Simulation summary

According to HSE06 at r²SCAN's lattice, a germanium–oxygen defect pair ($\mathrm{Ge_{Si}}$–$\mathrm{O_{i}}$) in quartz (silica) in #154 (q = -2, point group C1) has a bond length O-Si (at the defect) of 1.657 Å.